First-principles data

We ran DFT (r2SCAN) on InZr₂N (P2₁/m) and found that its electronic DOS in a window of about ±0.4 eV centered on the Fermi energy is 0.507 states/eV per atom.

When TiNiSi (P-62m) is calculated with hybrid DFT (HSE06), the electronic DOS in a window of about ±0.4 eV centered on the Fermi energy is 0.372 states/eV per atom.

We ran DFT (PBEsol) on AlSc₂Y₃PN₅ (P1) (short dopant–dopant distance) (remark: doubtful) and found that its pairwise interaction energy ΔE_int (positive = repulsive) is -1.047 eV.

When the (100) surface of FeRhCo2 (I-4m2) (5.4 Å film) is calculated with hybrid DFT (HSE06) (remark: doubtful: the cells may be in different spin or electronic states, so their differences needn't come from the stated change), the workfunction is 4.20 eV.

We ran DFT (r2SCAN) on the Sn₄ZnRh₂(101̄1) surface (R3̄m) (7.4 Å slab) and found that its electronic DOS in a window of about ±0.2 eV centered on the Fermi energy is 0.487 states/eV per atom.

When In substituting for Ag in AgSn5 (Fmmm) (1 in 4) is calculated with DFT (PBEsol), the a is 9.513 Å, the lattice parameter b is 9.788 Å, the cell length c is 13.44 Å, the average bond length at the dopant site (8 nearest neighbors) is 3.168 Å and the change in average atomic volume is 1.114 %.

We ran DFT (r2SCAN) on Al₂Mn₂LaC (P4/mmm) (remark: doubtful: the cell may not be fully relaxed) and found that its a is 3.946 Å and its cell length c is 5.922 Å.

When the (110) surface of Ag7Cu (P4/mmm) (4.0 Å film) is calculated with hybrid DFT (HSE06), the computed band gap is 0.00 eV.

When VMo₃Se₄Te₄ (P3m1) is calculated with r²SCAN+rVV10, the largest local magnetic moment (spin contribution) is 1.117 μ_B.

When Sn₂SrRb₂S₄ (C2/m) is calculated with GW (G₀W₀@HSE06), the computed band gap is 1.97 eV.

When the PdNa₂Se₂(100) surface (Cmc2₁) (3.7 Å slab) is calculated with optB88-vdW (remark: doubtful: it includes the strain energy of another functional's geometry), the E_surf is 0.69 J/m2.

We ran DFT (PBEsol) on a Cd-on-Zn substitution in ZnHf₄N₃ (P6₃/mmc) (substitution level 1/6) and found that its electronic DOS in a window of about ±0.4 eV centered on the Fermi energy is 0.347 states/eV per atom.

When the Ni₃Co₄Ru(110) surface (Pmm2) (10.1 Å slab) is calculated with DFT (r2SCAN), the net spin moment is 1.43 μ_B/atom.

When Pt substituting for In in InNbO4 (P2/c) (1 in 8) is calculated with r²SCAN+rVV10, the ΔE_sub is 4.83 eV.

When Ba₃NF₃ (P2₁/m) is calculated with MS1, the computed widest DOS gap near the Fermi level E_F is 1.663 eV and the computed HOMO-LUMO gap is 1.663 eV.

We ran DFT (PBEsol) on the (11-20) surface of Mn2Fe5Co (P3m1) (6.1 Å film) (remark: doubtful) and found that its net spin moment is 1.05 μ_B/atom.